Computed values

crystal & symmetry & theory & result & expt. \\
\hline
Bi$_{3}$Ba$_{4}$KO & I4/mcm, no. 140 & r2SCAN+rVV10 & density 6.06 g/cm³; energy above competing phases -35 meV/atom; cohesive energy 3.75 eV/atom & - \\
ZrTiO4 & C2 & r2SCAN+U & density 4.34 g/cm³ & ZrTiO4 (orthorhombic, Pbcn): density = 5.15 g/cm³ (theoretical density from unit cell) \\
GaTi$_{3}$N & Pm$\bar{3}$m, no. 221 & r2SCAN & density 5.51 g/cm³; cohesive energy 5.40 eV/atom; states at Fermi level 0.824 per eV per atom & - \\
As$_{14}$I$_2$MoO$_2$Rb$_{10}$S$_2$ & P1 & r2SCAN & density 3.36 g/cm³; energy above competing phases 31 meV/atom; cohesive energy 3.06 eV/atom & - \\